Calculated properties

cobalt manganese sulfide CoMnS₂ (Pmn2₁, no. 31) / r2SCAN / magnetic moment: 0.00 μB/atom